Computed values

A C atom (in C4H12NO3Si; bonded to 3 H and Si) of the adsorbed product of the step O-SiMe2(NMe2)* + O3 → O-SiMe(NMe2)(CH2-OOOH)* (earlier: SiMe2(NMe2)2 binds at O-H and loses NMe2 as HNMe2) on low-cristobalite SiO2 (101) facet terminated by single silanols at 4.9/nm² (surface concentration Γ = 0.61 nm⁻²) was studied in r²SCAN on r²SCAN+rVV10 geometries (remark: the product may have lower forms), where its Q_Bader of C (ground state) equals -0.78 e, its Bader atomic charge q(C) in the core-hole final state, hole charge counted equals -1.43 e and its number of electrons gained by the adsorbate on core-hole formation from Bader analysis, which overestimates the charge transfer equals 0.08.